First-principles data

PBEsol gives the band of the rock of CH3 bonded to C (mixed with the C-C stretch of CH3 bonded to C; symmetric N-C stretch of CH2 bonded to C and N; the 3rd highest in wavenumber of 7 such; one mode per cell) at the reacting site after the step O-H* + Hf(NEt2)4 → O-Hf(NEt2)3* + HNEt2 on (101)-oriented alpha-cristobalite SiO2 with 4.9 Q3 Si-OH surface sites per nm² (1.6 nm² cell) (remark: not checked against measurements; the product may have lower forms) an IR intensity per cell from the dynamic dipole normal to the surface of 0.9 km/mol.